Simulation summary

compound, symmetry, measured, theory, result
cubic ScMgNiIn, F-43m, -, HSE06, density ρ 5.81 g/cm³
tetragonal BaSr3Ti2Ge2O12, P4/mmm, -, r2SCAN+rVV10, density ρ 5.95 g/cm³; energy relative to competing phases 34 meV atom⁻¹; cohesive energy per atom 6.00 eV/atom
cubic ordered Hf0.75Ti0.25N, Pm-3m, -, PBEsol, density ρ 12.10 g/cm³; energy relative to competing phases 37 meV atom⁻¹; DOS at the Fermi level 0.36 per eV per atom
hexagonal LuHfTaO3, P-6, -, r2SCAN, density ρ 13.02 g/cm³; energy relative to competing phases 539 meV atom⁻¹; cohesive energy per atom 7.04 eV/atom
orthorhombic CoNi7B8, Cmm2, -, r2SCAN, density ρ 7.35 g/cm³; energy relative to competing phases 4 meV atom⁻¹; cohesive energy per atom 5.68 eV/atom; DOS at the Fermi level 0.31 per eV per atom
Zr11VO24, P1, -, r2SCAN+U, density ρ 5.67 g/cm³; energy relative to competing phases 20 meV atom⁻¹
orthorhombic MgAl2As2Se, Pmn2_1, -, r2SCAN+rVV10, density ρ 3.58 g/cm³; energy relative to competing phases 25 meV atom⁻¹; cohesive energy per atom 3.89 eV/atom
orthorhombic Cs2In2O3, Pnc2, -, r2SCAN+rVV10, density ρ 5.88 g/cm³; cohesive energy per atom 3.74 eV/atom
orthorhombic FeTiO3, Pna2_1, FeTiO3 (R-3): density = 4.72 g/cm³, r2SCAN+U, density ρ 4.93 g/cm³
hexagonal LiRu9Pd2, P-6m2, -, r2SCAN, density ρ 11.45 g/cm³; energy relative to competing phases 57 meV atom⁻¹; cohesive energy per atom 5.57 eV/atom; DOS at the Fermi level 0.82 per eV per atom
trigonal Ba10Ru6O31, P31m, -, r2SCAN, density ρ 5.11 g/cm³; energy relative to competing phases 25 meV atom⁻¹; cohesive energy per atom 5.04 eV/atom
orthorhombic CaCoRh2O5, Cmcm, -, r2SCAN+U, density ρ 6.59 g/cm³; energy relative to competing phases 64 meV atom⁻¹
BiO2, F-43m, -, r2SCAN, density ρ 9.28 g/cm³; energy relative to competing phases 107 meV atom⁻¹; cohesive energy per atom 3.65 eV/atom
monoclinic AlV7O16, C2/c, -, r2SCAN+U, density ρ 4.51 g/cm³; energy relative to competing phases 19 meV atom⁻¹
monoclinic TlSbP2S6, P2_1, -, r2SCAN, density ρ 3.78 g/cm³; energy relative to competing phases -15 meV atom⁻¹; cohesive energy per atom 3.30 eV/atom
trigonal SnTe2, P-3m1, -, vdW-DF3-opt2, density ρ 6.65 g/cm³; energy relative to competing phases 68 meV atom⁻¹; DOS at the Fermi level 0.55 per eV per atom
tetragonal PdPb3Bi2, P4/nmm, -, optB86b-vdW, density ρ 11.47 g/cm³; energy relative to competing phases 20 meV atom⁻¹; DOS at the Fermi level 0.48 per eV per atom
rhombohedral Y2Ir3Si, R-3m, -, r2SCAN+rVV10, density ρ 12.60 g/cm³; energy relative to competing phases 11 meV atom⁻¹; cohesive energy per atom 7.05 eV/atom; DOS at the Fermi level 0.56 per eV per atom
hexagonal Zr3Ta2Sn3, P6_3/mcm, -, r2SCAN, density ρ 9.70 g/cm³; energy relative to competing phases 45 meV atom⁻¹; cohesive energy per atom 5.77 eV/atom; DOS at the Fermi level 0.64 per eV per atom
rhombohedral Fe6Co2Sn, R-3, -, r2SCAN, density ρ 8.46 g/cm³; energy relative to competing phases 104 meV atom⁻¹; cohesive energy per atom 4.52 eV/atom; DOS at the Fermi level 0.38 per eV per atom
tetragonal Ta2WB2, P4/mbm, -, r2SCAN, density ρ 15.49 g/cm³; energy relative to competing phases -24 meV atom⁻¹; cohesive energy per atom 7.98 eV/atom; DOS at the Fermi level 0.19 per eV per atom
hexagonal LiW3Te3, P6_3/m, -, r2SCAN+rVV10, density ρ 9.48 g/cm³; energy relative to competing phases 87 meV atom⁻¹; cohesive energy per atom 5.13 eV/atom; DOS at the Fermi level 0.15 per eV per atom
ZnSnN2, Pmc21, -, r2SCAN, density ρ 6.53 g/cm³; energy relative to competing phases -68 meV atom⁻¹; cohesive energy per atom 3.64 eV/atom
zircon-type ScVO4, I41/amd, density = 3600 kg/m³, r2SCAN+rVV10, density ρ 3.81 g/cm³; energy relative to competing phases -81 meV atom⁻¹; cohesive energy per atom 6.61 eV/atom
cubic CuP3, Im-3, -, r2SCAN, density ρ 3.95 g/cm³; cohesive energy per atom 3.54 eV/atom; DOS at the Fermi level 0.26 per eV per atom
hexagonal SrMg5, P6/mmm, -, r2SCAN, density ρ 2.08 g/cm³; energy relative to competing phases 19 meV atom⁻¹; cohesive energy per atom 1.78 eV/atom; DOS at the Fermi level 0.53 per eV per atom
cubic ScTe, Fm-3m, "ScTe (hexagonal, P63/mmc): density = 5.65 g/cm³ (298 K)", r2SCAN, density ρ 5.62 g/cm³; energy relative to competing phases 78 meV atom⁻¹; cohesive energy per atom 4.41 eV/atom; DOS at the Fermi level 0.75 per eV per atom
trigonal PtGa2V2Te7, P3m1, -, r2SCAN+D4, density ρ 6.63 g/cm³; energy relative to competing phases 31 meV atom⁻¹
B8 BeTe, -, "BeTe (F-43m): density = 5.09 g/cm³, cohesive energy = 661 kJ/mol (heats of formation)", r2SCAN, density ρ 5.84 g/cm³; energy relative to competing phases 568 meV atom⁻¹; cohesive energy per atom 2.93 eV/atom; DOS at the Fermi level 0.11 per eV per atom
HfSn2O6, P42/mnm, -, r2SCAN, density ρ 7.69 g/cm³; energy relative to competing phases 34 meV atom⁻¹; cohesive energy per atom 5.80 eV/atom
Ti3Ru3AsP2, Cm, -, r2SCAN+rVV10, density ρ 7.76 g/cm³; energy relative to competing phases -5 meV atom⁻¹; cohesive energy per atom 6.03 eV/atom; DOS at the Fermi level 0.49 per eV per atom
hexagonal CsMgH3, P6_3/mmc, -, r2SCAN, density ρ 2.89 g/cm³; energy relative to competing phases 0 meV atom⁻¹; cohesive energy per atom 2.21 eV/atom